Simulation summary

We ran r2SCAN on CaSnO3 (Cmcm) and found that its Frohlich mass (hole) is 5.4 m_e and its Frohlich mass (electron) is 0.36 m_e. We ran r2SCAN on Ag<sub>2</sub>CdSnSe<sub>2</sub>S<sub>2</sub> (C2) and found that its Frohlich mass (hole) is 0.63 m_e and its Frohlich mass (electron) is 0.088 m_e. When K<sub>2</sub>PdBr<sub>4</sub> (P4/mmm) is calculated with r2SCAN, the Frohlich mass (hole) is 3.8 m_e and the Frohlich mass (electron) is 0.94 m_e. We ran r2SCAN on ZnGeAsP (I2<sub>1</sub>2<sub>1</sub>2<sub>1</sub>) and found that its Frohlich mass (hole) is 0.39 m_e and its Frohlich mass (electron) is 0.24 m_e.